Calculated properties

Crystal, Symmetry, Case, Functional, Remark, Result, experiment
"Ge-terminated Si(001)-(2×1), clean apart from the reaction site, with Ge as the top atomic layer", -, "reaction SiHCl2* → SiCl2* + H* (decomposition of an adsorbed fragment; the group's H moves to a surface Ge atom that is two bonds from its site, and its Si atom bonds to a surface Ge atom that is three or more bonds from its site) at the two atoms of one dimer (Ge-SiHCl2 and Ge-H), 2.36 nm² surface cell", r2SCAN+rVV10, a bare dimer is flat rather than buckled in some state, product-state bond length of the newly formed H–Ge bond 1.53 Å; product-state bond length of the newly formed Si–Ge bond 2.60 Å, -
aqueous-phase hydrolysis by H2O of the Si–O bond of the SiO_xN_y model cluster Si(NHSiH3)(OSiH3)(OH)-OSiH3, -, "3 additional explicit water molecules, pure water, associative mechanism", ωB97M-V/C-PCM//B3LYP-D4, "this method missed its lab check; in ωB97M-V/SMD it lies below a neighboring minimum, so is no barrier from that side", G(TS1) − G(separated reactants) for Si–O formation at 25 °C 49.4 kJ/mol; ΔG(separated reactants → TS2) at 25 °C (H transfer) 84.7 kJ/mol; Gibbs free energy of TS3 (H transfer) relative to the separated reactants at 25 °C 82.2 kJ/mol; Gibbs free energy of the fourth transition state (Si-O bond cleavage) relative to the separated reactants at 25 °C 73.3 kJ/mol, -
"In-Ga-Zn oxide (amorphous, 4:2:3 metal atomic ratio)", -, "Ga atom (bonded to 5 O; 3.41 Å from the defect) at interstitial H (charge -1; as a hydroxyl; nearest metals Zn at 2.7 Å, Ga at 2.7 Å, Zn at 2.7 Å, In at 2.8 Å and In at 3.0 Å)", HSE06 on r2SCAN geometries, "such values missed their lab check; a learned potential made the glass; metals trap two of the electrons, and in HSE06 such forms are almost never as stable as charge +1; includes a lasting rearrangement of the glass", NQCC C_Q for Ga-71 20.5 MHz, -
α-cristobalite SiO2(101) surface with 4.9 single silanol groups per nm², -, "Cl atom (bonded to Ga; accepting an H bond from O; one of 3 alike) of intact adsorbed GaCl3, adsorbate coverage of 0.61 per nm²", r2SCAN ΔSCF on r2SCAN+rVV10 geometries, "its lab check passed, but had no case like this", BE(Cl 2p3/2) relative to E_vac of the surface prior to adsorption (single-line experimental calibration) 205.05 eV, -
H interstitial in amorphous In-Ga-Zn-O (In:Ga:Zn = 1:3:2), -, mean for O sites in In1Ga2 coordination, r2SCAN meta-GGA, a learned potential made the glass; not checked against measurements, "energy relative to the average O site, charge +1 0.12 eV", -
non-crystalline InGaZnO4 formed by cooling at 3 kelvin per picosecond, -, "Zn atom (bonded to 4 O; 3.32 Å from the defect) at interstitial H (charge -1; as H on metal; nearest metals Zn at 1.6 Å, Zn at 1.7 Å, Ga at 2.7 Å, In at 2.9 Å and In at 3.3 Å)", r2SCAN meta-GGA, such values missed their lab check; a learned potential made the glass; usually not the lowest form at this charge, ⁶⁷Zn quadrupole coupling C_Q (eQV_zz/h) -30.9 MHz; electric field gradient asymmetry parameter 0.84, -
H-terminated Ge(110) with one H per top-layer Ge atom, -, "etch step (*Ge)GeF3 + HF(g) + NH3(g) → *GeH + GeF4(g) + NH3(g) (HF breaking the last Ge-Ge back bond, with NH3 as the proton's relay; once the site has reacted with 2 HF), 1.36 nm² surface cell", rev-vdW-DF2//r2SCAN+rVV10, r2SCAN+rVV10 missed its lab check on barriers; a higher saddle may lie on the way; a lower path may exist; the saddle covers only a later part of the step; the saddle covers only part of the step, reverse barrier from the adsorbed products 0.42 eV, -
pristine (100) surface of TiN, -, "reaction [C4H9S]* + Ru(EtCp)2 → EtCp* + [C4H9S]Ru(EtCp) (Ru(EtCp)2 = bis(ethylcyclopentadienyl)ruthenium) at a full inhibitor layer of butanethiol (bound by BuSH → C4H9S* + ½ H2; 5.6 per nm²), 1.78 nm² slab cell, gas phase at 10 Pa", transition-state theory on optB88-vdW//r2SCAN+rVV10, "not checked against measurements; from a constrained structure, not a true saddle; its electronic state is in doubt; the reference layer relaxed to a lower form; with estimated vibrations", decadic logarithm of the rate coefficient in s⁻¹ for reaction out of the adsorbed state at 250 °C -60.4, -
"SiMe3(NMe2) adsorbed on hydroxylated β-Ga2O3(010), with 5.8 terminal OH and 5.8 bridging OH per nm²", -, "molecular adsorption, coverage 0.73 nm⁻²", r2SCAN+rVV10, -, "substrate deformation energy E_def,sub 0.08 eV; E_def(adsorbate) 0.03 eV; adsorbate-slab interaction energy, excluding deformation energies -1.06 eV; non-local van der Waals contribution to the adsorption energy -0.44 eV", -
CaC2-type C2Y, -, r2SCAN lattice parameters and atomic positions, r2SCAN meta-GGA, -, vF (Fermi-surface average) 10.5 ×10⁵ m/s, -
hexagonal GaN, -, "Hg-for-Ga substitution (Hg(Ga)), lowest formation energy configuration for each q", DD-r2SCAN, not checked against measurements, (0/−1) charge transition level above the VBM 1.01 eV; pressure coefficient of the energy separation from the VBM up to the (0/-1) level 0 meV/GPa; pressure coefficient of EC − ε(0/-1) 38 meV/GPa, "GaN (wurtzite, P63mc): defect level above the valence band 0.8 eV (for Hg, acceptor, Ga site)"
diamond cubic Si, Fd-3m, "Cu on Si's site, in its lowest form at each charge", HSE06 hybrid DFT, the spin is unsure; it may have changed its form, "(0/-1) charge transition level above the VBM at +1% strain under uniaxial stress along [110], most favorable defect orientation 0.435 eV", -